## In2O3:Se (Ia-3, [Se] = 9.5×10²⁰ cm⁻³, 2.08% of O sites), periodic neutral impurities, r2SCAN lattice of the undoped host, spin-orbit coupling neglected
HSE06 on r2SCAN geometries results
remark: not checked against measurements
dopant-induced energy shift of the lowest-lying state split from the valence-band edge: -0.068 eV
spectral weight of the lowest sublevel of the split valence band edge: 25 %
doping-induced shift of the second-lowest sublevel of the split valence band edge: 0.000 eV
second-lowest-sublevel spectral weight of the split valence band edge E_v: 63 %

## Te-site-doped ZnTe (F-43m) with 5.6×10²⁰ Sb atoms per cm³ (3.12% of that sublattice), without spin-orbit coupling, r2SCAN+rVV10 cell size and shape kept as before doping, periodically spaced neutral dopants
DFT (r2SCAN) results
remark: not checked against measurements
dopant-induced energy shift of the lowest-lying state split from the valence-band edge: -0.477 eV
spectral weight of the lowest sublevel of the split valence band edge: 11 %
doping-induced shift of the second-lowest sublevel of the split valence band edge: 0.148 eV
second-lowest-sublevel spectral weight of the split valence band edge E_v: 88 %

## cubic diamond (Fd-3m) with 3.12% substitution of C by In (dopant density 5.5×10²¹ cm⁻³), periodic neutral impurities, r2SCAN lattice of the undoped host, spin-orbit coupling neglected
DFT (r2SCAN) results
remark: not checked against measurements; its carriers are neither clearly free nor bound; the valence band edge is ill-defined
dopant-induced energy shift of the lowest-lying state split from the valence-band edge: -1.225 eV
spectral weight of the lowest sublevel of the split valence band edge: 48 %
doping-induced shift of the second-lowest sublevel of the split valence band edge: 1.484 eV
second-lowest-sublevel spectral weight of the split valence band edge E_v: 40 %

## InGaZnO4 (R3m) with As on 11.1% of the Zn sites (1.4×10²¹ cm⁻³), crystal with Ga and Zn in separate layers, periodic array of neutral dopants, at the undoped r2SCAN lattice, site symmetry 1, no spin-orbit coupling
LAK on r2SCAN geometries results
remark: not checked against measurements; another form is close in energy, and other methods may prefer it
dopant-induced energy shift of the lowest-lying state split from the valence-band edge: -0.286 eV
spectral weight of the lowest sublevel of the split valence band edge: 12 %
doping-induced shift of the second-lowest sublevel of the split valence band edge: -0.042 eV
second-lowest-sublevel spectral weight of the split valence band edge E_v: 32 %
shift on doping of the third-lowest level of the split valence band edge: 0.092 eV
spectral weight of level 3 (third-lowest in energy) of the split valence band edge: 21 %

## 3C-SiC (F-43m) with Zn on 6.25% of the C sites (3.0×10²¹ cm⁻³), periodic array of neutral dopants, at the undoped r2SCAN lattice, no spin-orbit coupling
LAK on r2SCAN geometries results
remark: not checked against measurements; the valence band edge is ill-defined
majority-spin VB edge shift (doped − undoped), lowest split level: -0.538 eV
spectral weight carried by the lowest level split from the top of the valence band, for majority spin: 64 %
ΔE_VBM (doped − undoped, 2nd-lowest sublevel, maj. spin): 1.668 eV
spectral weight of the next-to-lowest majority-spin level formed by the splitting of the top of the valence band: 29 %

## P-doped ZnO (P63mc, 2.78% of Zn sites substituted, 1.2×10²¹ cm⁻³), periodic array of neutral dopants, undoped r2SCAN lattice, site symmetry m, no SOC
DFT (r2SCAN) results
remark: not checked against measurements; another form is close in energy, and other methods may prefer it
dopant-induced energy shift of the lowest-lying state split from the valence-band edge: -0.042 eV
spectral weight of the lowest sublevel of the split valence band edge: 34 %
doping-induced shift of the second-lowest sublevel of the split valence band edge: 0.044 eV
second-lowest-sublevel spectral weight of the split valence band edge E_v: 35 %

## cubic diamond (Fd-3m) with 0.781% substitution of C by Bi (dopant density 1.4×10²¹ cm⁻³), periodic neutral impurities, r2SCAN lattice of the undoped host, spin-orbit coupling neglected
TASK on r2SCAN geometries results
remark: not checked against measurements; its carriers are neither clearly free nor bound
dopant-induced energy shift of the lowest-lying state split from the valence-band edge: -0.924 eV
spectral weight of the lowest sublevel of the split valence band edge: 15 %
doping-induced shift of the second-lowest sublevel of the split valence band edge: 0.188 eV
second-lowest-sublevel spectral weight of the split valence band edge E_v: 81 %

## Fd-3m Si with [Cd_Si] = 1.5×10²¹ cm⁻³ (3.12% of lattice sites), periodic neutral impurities, r2SCAN lattice of the undoped host, spin-orbit coupling neglected
DFT (r2SCAN) results
remark: not checked against measurements; its carriers are neither clearly free nor bound; the valence band edge is ill-defined
dopant-induced energy shift of the lowest-lying state split from the valence-band edge: -0.644 eV
spectral weight of the lowest sublevel of the split valence band edge: 32 %
doping-induced shift of the second-lowest sublevel of the split valence band edge: 0.581 eV
second-lowest-sublevel spectral weight of the split valence band edge E_v: 64 %

## SiGe (F-43m) with O on 6.25% of the Ge sites (1.5×10²¹ cm⁻³), ordered alloy, periodic array of neutral dopants, at the undoped r2SCAN lattice, site symmetry mm2, no spin-orbit coupling
TASK on r2SCAN geometries results
remark: not checked against measurements; the host is distorted throughout the cell; its carriers are neither clearly free nor bound; the valence band edge is ill-defined
dopant-induced energy shift of the lowest-lying state split from the valence-band edge: -0.430 eV
spectral weight of the lowest sublevel of the split valence band edge: 38 %
doping-induced shift of the second-lowest sublevel of the split valence band edge: 0.140 eV
second-lowest-sublevel spectral weight of the split valence band edge E_v: 28 %
shift on doping of the third-lowest level of the split valence band edge: 1.138 eV
spectral weight of level 3 (third-lowest in energy) of the split valence band edge: 16 %

## GaAlAs2 (P-4m2) with Cd on 3.12% of the Ga sites (3.4×10²⁰ cm⁻³), ordered alloy, periodic array of neutral dopants, at the undoped r2SCAN lattice, no spin-orbit coupling
LAK on r2SCAN geometries results
remark: not checked against measurements
dopant-induced energy shift of the lowest-lying state split from the valence-band edge: -0.278 eV
spectral weight of the lowest sublevel of the split valence band edge: 15 %
doping-induced shift of the second-lowest sublevel of the split valence band edge: 0.094 eV
second-lowest-sublevel spectral weight of the split valence band edge E_v: 84 %

## HfS2 (P-3m1) with As replacing 1.04% of the S atoms, i.e. 3.1×10²⁰ As atoms per cm³, periodically doped bulk layered solid, neutral dopants, cell held at the pristine r2SCAN+rVV10 size and shape, no spin-orbit interaction
TASK on r2SCAN+rVV10 geometries results
remark: not checked against measurements
majority-spin VB edge shift (doped − undoped), lowest split level: -0.175 eV
spectral weight carried by the lowest level split from the top of the valence band, for majority spin: 8 %
ΔE_VBM (doped − undoped, 2nd-lowest sublevel, maj. spin): -0.007 eV
spectral weight of the next-to-lowest majority-spin level formed by the splitting of the top of the valence band: 18 %
majority-spin shift on doping of the third-lowest sublevel of the split valence band edge: 0.105 eV
spectral weight of the third-lowest VBM-derived level (majority spin): 63 %

## B-site-doped BP (F-43m) with 6.7×10²⁰ Mg atoms per cm³ (1.56% of that sublattice), periodic neutral impurities, r2SCAN lattice of the undoped host, spin-orbit coupling neglected
LAK on r2SCAN geometries results
remark: not checked against measurements; its carriers are neither clearly free nor bound; the valence band edge is ill-defined
dopant-induced energy shift of the lowest-lying state split from the valence-band edge: -0.411 eV
spectral weight of the lowest sublevel of the split valence band edge: 35 %
doping-induced shift of the second-lowest sublevel of the split valence band edge: 0.289 eV
second-lowest-sublevel spectral weight of the split valence band edge E_v: 62 %

## wurtzite CdSe (P63mc) with Cl on 1.39% of the Se sites (2.4×10²⁰ cm⁻³), periodic array of neutral dopants, at the undoped r2SCAN+rVV10 lattice, no spin-orbit coupling
DFT (r2SCAN) results
remark: not checked against measurements
dopant-induced energy shift of the lowest-lying state split from the valence-band edge: -0.259 eV
spectral weight of the lowest sublevel of the split valence band edge: 8 %
doping-induced shift of the second-lowest sublevel of the split valence band edge: -0.005 eV
second-lowest-sublevel spectral weight of the split valence band edge E_v: 90 %

## In2O3:P (Ia-3, [P] = 9.5×10²⁰ cm⁻³, 3.12% of In sites), ordered neutral dopants, site CN = 6 (O neighbors), undoped-host lattice (r2SCAN), site sym. 2, w/o SOC
LAK on r2SCAN geometries results
remark: not checked against measurements
dopant-induced energy shift of the lowest-lying state split from the valence-band edge: -0.420 eV
spectral weight of the lowest sublevel of the split valence band edge: 13 %
doping-induced shift of the second-lowest sublevel of the split valence band edge: -0.076 eV
second-lowest-sublevel spectral weight of the split valence band edge E_v: 44 %
shift on doping of the third-lowest level of the split valence band edge: -0.013 eV
spectral weight of level 3 (third-lowest in energy) of the split valence band edge: 23 %

## As-site-doped GaAs (F-43m) with 3.4×10²⁰ Sn atoms per cm³ (1.56% of that sublattice), periodic neutral impurities, r2SCAN lattice of the undoped host, spin-orbit coupling neglected
TASK on r2SCAN geometries results
remark: not checked against measurements; its carriers are neither clearly free nor bound; the valence band edge is ill-defined
dopant-induced energy shift of the lowest-lying state split from the valence-band edge: -0.289 eV
spectral weight of the lowest sublevel of the split valence band edge: 28 %
doping-induced shift of the second-lowest sublevel of the split valence band edge: 0.193 eV
second-lowest-sublevel spectral weight of the split valence band edge E_v: 71 %

## Bi-doped GaN (P63mc, 2.78% of N sites substituted, 1.2×10²¹ cm⁻³), periodic neutral impurities, r2SCAN lattice of the undoped host, spin-orbit coupling neglected
TASK on r2SCAN geometries results
remark: not checked against measurements
dopant-induced energy shift of the lowest-lying state split from the valence-band edge: -0.149 eV
spectral weight of the lowest sublevel of the split valence band edge: 79 %
doping-induced shift of the second-lowest sublevel of the split valence band edge: 1.488 eV
second-lowest-sublevel spectral weight of the split valence band edge E_v: 13 %

## C-doped AlN (P63mc, 2.78% of Al sites substituted, 1.3×10²¹ cm⁻³), periodic array of neutral dopants, undoped r2SCAN lattice, site symmetry m, no SOC
TASK on r2SCAN geometries results
remark: not checked against measurements
doping-induced energy shift of the lowest VBM sublevel, minority spin: -0.388 eV
spectral weight of the lowest sublevel of the split VB edge for minority spin: 13 %
shift of the second-lowest minority-spin VBM-derived level upon doping: 0.061 eV
spectral weight of the 2nd-lowest sublevel of the split VB edge for minority spin: 79 %

## In-site-doped InP (F-43m) with 3.1×10²⁰ Hg atoms per cm³ (1.56% of that sublattice), without spin-orbit coupling, r2SCAN+rVV10 cell size and shape kept as before doping, periodically spaced neutral dopants
LAK on r2SCAN geometries results
remark: not checked against measurements
dopant-induced energy shift of the lowest-lying state split from the valence-band edge: -0.290 eV
spectral weight of the lowest sublevel of the split valence band edge: 13 %
doping-induced shift of the second-lowest sublevel of the split valence band edge: 0.092 eV
second-lowest-sublevel spectral weight of the split valence band edge E_v: 86 %

## Fd-3m Si with [Mn_Si] = 1.5×10²¹ cm⁻³ (3.12% of lattice sites), periodic neutral impurities, r2SCAN lattice of the undoped host, spin-orbit coupling neglected
DFT (r2SCAN) results
remark: not checked against measurements; its carriers are neither clearly free nor bound; the valence band edge is ill-defined
majority-spin VB edge shift (doped − undoped), lowest split level: -0.513 eV
spectral weight carried by the lowest level split from the top of the valence band, for majority spin: 47 %
ΔE_VBM (doped − undoped, 2nd-lowest sublevel, maj. spin): 0.898 eV
spectral weight of the next-to-lowest majority-spin level formed by the splitting of the top of the valence band: 43 %

## silicon-doped cubic SrTiO3 (space group Pm-3m), 12.5% Ti-site substitution, 2.1×10²¹ cm⁻³, periodic neutral impurities, r2SCAN lattice of the undoped host, spin-orbit coupling neglected
LAK on r2SCAN geometries results
remark: not checked against measurements
dopant-induced energy shift of the lowest-lying state split from the valence-band edge: 0.003 eV
spectral weight of the lowest sublevel of the split valence band edge: 22 %
doping-induced shift of the second-lowest sublevel of the split valence band edge: 0.160 eV
second-lowest-sublevel spectral weight of the split valence band edge E_v: 76 %

## bromine-doped P6₃mc ZnO with 1.39% substitution on the oxygen sublattice (5.9×10²⁰ dopant atoms/cm³), periodic neutral impurities, r2SCAN lattice of the undoped host, spin-orbit coupling neglected
TASK on r2SCAN geometries results
remark: not checked against measurements
dopant-induced energy shift of the lowest-lying state split from the valence-band edge: -0.246 eV
spectral weight of the lowest sublevel of the split valence band edge: 8 %
doping-induced shift of the second-lowest sublevel of the split valence band edge: 0.022 eV
second-lowest-sublevel spectral weight of the split valence band edge E_v: 87 %

## magnesium-doped cubic BN (space group F-43m), 1.56% B-site substitution, 1.3×10²¹ cm⁻³, periodic neutral impurities, r2SCAN lattice of the undoped host, spin-orbit coupling neglected
LAK on r2SCAN geometries results
remark: not checked against measurements; its carriers are neither clearly free nor bound; the valence band edge is ill-defined
doping-induced energy shift of the lowest VBM sublevel, minority spin: -0.307 eV
spectral weight of the lowest sublevel of the split VB edge for minority spin: 41 %
shift of the second-lowest minority-spin VBM-derived level upon doping: 0.293 eV
spectral weight of the 2nd-lowest sublevel of the split VB edge for minority spin: 57 %

## Si3Ge (P-4m2) with Cd on 2.08% of the Si sites (7.5×10²⁰ cm⁻³), ordered alloy, periodic array of neutral dopants, site beside 2 Si and 2 Ge, at the undoped r2SCAN lattice, site symmetry mm2, no spin-orbit coupling
LAK on r2SCAN geometries results
remark: not checked against measurements; another form is close in energy, and other methods may prefer it; its carriers are neither clearly free nor bound; the valence band edge is ill-defined
doping-induced energy shift of the lowest VBM sublevel, minority spin: -0.591 eV
spectral weight of the lowest sublevel of the split VB edge for minority spin: 14 %
shift of the second-lowest minority-spin VBM-derived level upon doping: -0.395 eV
spectral weight of the 2nd-lowest sublevel of the split VB edge for minority spin: 24 %
doping-induced shift of the third-lowest split valence-band-edge level in the minority-spin channel: 0.345 eV
minority-spin VB-edge spectral weight in the third-lowest split level: 35 %

## Pb-doped 3C-SiC (F-43m, 7.6×10²⁰ cm⁻³, 1.56% of C sites substituted), periodic neutral impurities, r2SCAN lattice of the undoped host, spin-orbit coupling neglected
HSE06 on r2SCAN geometries results
remark: not checked against measurements
dopant-induced energy shift of the lowest-lying state split from the valence-band edge: -0.134 eV
spectral weight of the lowest sublevel of the split valence band edge: 85 %
doping-induced shift of the second-lowest sublevel of the split valence band edge: 1.286 eV
second-lowest-sublevel spectral weight of the split valence band edge E_v: 11 %